Compound  Symmetry  System  Theory  Remark  Result
Nb4MoGa  P4/mcc  on the lattice of Hf4MoGa  r²SCAN+rVV10  -  DOS within ~0.4 eV of E_F 1.115 states/eV per atom
tetragonal WHfO₄  P4/nbm  -  PBEsol  doubtful: a missing or small moment may come from starting with too little spin, or none  DOS within ~0.4 eV of E_F 0.612 states/eV per atom
trigonal Fe₂Sn  P3̄m1  AFM stacking of FM (112̄0) layers  r²SCAN  -  DOS within ~0.4 eV of E_F 0.767 states/eV per atom; maximum site-projected spin moment 2.820 μB
tetragonal Ca₃W₂N₆  I4/mmm  -1% (001) biaxial strain  PBEsol  -  DOS within ~0.4 eV of E_F 0.101 states/eV per atom; strain energy 3.146 meV atom⁻¹; average in-plane stress (σ_xx + σ_yy)/2 (tensile > 0) -3.598 GPa
trigonal Co₆NiGe₄  P3m1  -  optB86b-vdW  -  DOS within ~0.4 eV of E_F 1.096 states/eV per atom; spin polarization around the Fermi energy -30.69 %; maximum site-projected spin moment 1.020 μB
orthorhombic Mn₄GaAl₃  Pmmm  AFM stacking of FM (100) layers  PBEsol  -  DOS within ~0.4 eV of E_F 0.587 states/eV per atom; maximum site-projected spin moment 2.275 μB; E − E_FM (FM-initialized reference) 4.69 meV per Mn atom
tetragonal La₃Ni₂N₆  I4/mmm  -  r²SCAN  not the ground state; doubtful  DOS within ~0.4 eV of E_F 0.869 states/eV per atom
tetragonal MgO₁₀  P4/mmm  -  rev-vdW-DF2  -  DOS within ~0.4 eV of E_F 0.803 states/eV per atom
orthorhombic AgCuHgGeSe₄  Ama2  [100] axis strained uniaxially by -2.4%  HSE06  -  DOS within ~0.4 eV of E_F 0.238 states/eV per atom
rhombohedral AgNi₈In₃  R3m  under an applied pressure of 7.5 GPa  PBEsol  -  DOS within ~0.4 eV of E_F 1.022 states/eV per atom
trigonal Ag₇Pd₂Sn₂Sb  P3̄m1  under an applied pressure of 12 GPa  MS2  -  DOS within ~0.4 eV of E_F 0.268 states/eV per atom
Rb2MoWCl12  R-3m  +1.5% biaxial strain in the (0001) plane  PBEsol  doubtful: the average over energy may be far from the value at the Fermi level itself, and can even change the other way  DOS within ~0.4 eV of E_F 0.547 states/eV per atom
trigonal Ba₅V₅O₁₄  P3̄m1  +1.5% equibiaxial strain in (0001), other strain components zero  r²SCAN  -  DOS within ~0.4 eV of E_F 0.268 states/eV per atom; spin polarization around the Fermi energy 96.55 %; maximum site-projected spin moment 2.050 μB
HfZrTi2Ge8  Pmm2  -  PBEsol  -  DOS within ~0.4 eV of E_F 0.347 states/eV per atom
orthorhombic Fe₅PtPdNi  Immm  -  r²SCAN  -  DOS within ~0.4 eV of E_F 0.701 states/eV per atom; spin polarization around the Fermi energy -62.33 %; maximum site-projected spin moment 2.993 μB
B7NSb6  I-4m2  -  r²SCAN  -  DOS within ~0.4 eV of E_F 0.060 states/eV per atom